| Crystal | Space group | Theory | Result |
|---|---|---|---|
| orthorhombic Zr<sub>3</sub>BeB<sub>5</sub> | Cmcm | r²SCAN | modulus of elasticity in shear 217 GPa; Young's modulus of elasticity 491 GPa |
| MgAl<sub>2</sub>O<sub>4</sub>(100)/Ba<sub>2</sub>SnO<sub>4</sub>(001) heterostructure | - | r2SCAN+rVV10 with HSE06 band edges | VBO (MgAl<sub>2</sub>O<sub>4</sub> − Ba<sub>2</sub>SnO<sub>4</sub>) -1.23 eV; CBO (MgAl<sub>2</sub>O<sub>4</sub> − Ba<sub>2</sub>SnO<sub>4</sub>) 1.62 eV |